Calculated properties

MS-B86bl predicts that a neutral aluminum-site vacancy (VAl) in Sc₂Ga₂Al (space group P4/mbm, tetragonal) (30-atom host supercell, chemical potentials taken from the elemental phases) (remark: doubtful: it includes the strain energy of another functional's geometry) has a ΔEf of 2.0 eV.
PET-OMat-S (machine-learned potential) gives a neutral yttrium-on-zinc antisite (YZn) (site 4 of 4) in YSc₃Zn₈ (space group P3m1, trigonal) (36-atom host supercell, chemical potentials taken from the elemental phases) a ΔEf of 1.2 eV.
DFT-r2SCAN gives a neutral As-on-Sb antisite (site 1 of 2) in In2Ga2AsSb3 (space group Amm2) (32-atom cell, from the pure elements) a ΔEf of -0.3 eV.
PET-OMat-S (machine-learned potential) gives a neutral lanthanum-on-magnesium antisite (LaMg) in Mg₂LaPt₂ (space group P4/mmm, tetragonal) (30-atom host supercell, chemical potentials taken from the elemental phases) a ΔEf of 0.8 eV.
r2SCAN+D3(BJ) predicts that a neutral K vacancy (14-fold site) in K5PtAuO2 (space group P4/mmm) (36-atom cell, from the pure elements) has a ΔEf of 1.4 eV.
DFT-r2SCAN gives a neutral Se vacancy (site 2 of 2) in Cd5Zn5S8Se2 (space group Cm) (40-atom cell, from the pure elements) a ΔEf of 3.2 eV.
DFT-HSE06 gives a neutral Ge vacancy in GeAl2O4 (space group Ama2) (42-atom cell, from the pure elements) a ΔEf of 4.5 eV.
DFT-r2SCAN predicts that a neutral tellurium-site vacancy (VTe) (site 2 of 8) in Cd₃Zn₅Te₈ (space group R3m, rhombohedral) (48-atom host supercell, chemical potentials taken from the elemental phases) has a ΔEf of 3.0 eV.
r2SCAN+rVV10 predicts that a neutral nitrogen-site vacancy (v_N) in V₃N₂ (space group R-3c, rhombohedral) (vanadium-rich, 40 atoms/cell) has a ΔEf of -0.3 eV.
DFT-HSE06 predicts that a neutral titanium-on-indium antisite (TiIn) in Ti₃InN₂ (space group P6₃/mmc, hexagonal) (48-atom host supercell, chemical potentials taken from the elemental phases) (remark: doubtful: it includes the strain energy of another functional's geometry) has a ΔEf of 0.1 eV.
WC predicts that a neutral aluminum-on-indium antisite (AlIn) (site 4 of 5) in In₅AlN₆ (space group P3m1, trigonal) (36-atom host supercell, chemical potentials taken from the elemental phases) (remark: doubtful: it includes the strain energy of another functional's geometry) has a ΔEf of -2.7 eV.
HSE06+D3(BJ) predicts that a neutral native oxygen interstitial (Oᵢ) in O₂I (space group P2₁/c, monoclinic) (oxygen-rich, 24 atoms/cell) (remark: doubtful: it includes the strain energy of another functional's geometry) has a ΔEf of 0.5 eV.